SrCuCo2F8 (Cmmm); PBEsol; ΔEf -2.12 eV per atom